Formula; Symmetry; System; Method; Electron work function [eV]
ThCr2Si2-type As2BaRh2(101) surface; -; t_film = 11.5 Å; WC; 3.73
Al2CuSc3(101) surface; P4/mmm; t_film = 9.2 Å; GGA-PBEsol; 3.65